Simulation summary

At the r2SCAN level, Y-doped polar orthorhombic HfO$_2$ (Pca2₁) with Y on 12.5% of cation sites and charge-compensating vacancies on 3.12% of O sites ((111) film at 0% biaxial strain, one quasi-random Hf28Y4O62 cell, uniform polarization reversal with the polar and spacer layers swapping roles) (remark: not checked against measurements) shows an energy barrier for polarization reversal of 49.1 meV per formula unit, an energy of the switched state referenced to the as-built state, dopants staying on the same sites of 40.3 meV per formula unit and a P$_{sp}$ (half the switching charge along c) of 41.4 μC/cm².
At the r2SCAN level, polar orthorhombic (Pca21) HfO2 with S on 3.12% of the anion sites (stress-free, Hf32O62S2 cell, uniform polarization reversal with oxygen crossing the cation planes, through Pbcm) (remark: not checked against measurements) shows an energy barrier for polarization reversal of 128.5 meV per formula unit, an energy of the switched state referenced to the as-built state, dopants staying on the same sites of 0.1 meV per formula unit and a P$_{sp}$ (half the switching charge along c) of 62.6 μC/cm².
According to r2SCAN, AlN (wurtzite), Ca content 16.7% and Zr content 16.7% of cation sites ((0001) film at 0% biaxial strain, one quasi-random Al32Ca8Zr8N48 cell, lowest unconstrained path found for polarization reversal in 48 formula units) (remark: not checked against measurements) has an energy barrier for polarization reversal of 28.0 meV per formula unit.
According to PBEsol, polar orthorhombic (Pca21) ZrO2 with Ca on 6.25% of the cation sites and Mo on 6.25% of the cation sites (stress-free, one quasi-random Zr28Ca2Mo2O64 cell, lowest unconstrained path found for polarization reversal in 32 formula units) (remark: not checked against measurements; the path passes a structure below both polar states; its saddle is one of uniform reversal) has an energy barrier for polarization reversal of 11.2 meV per formula unit.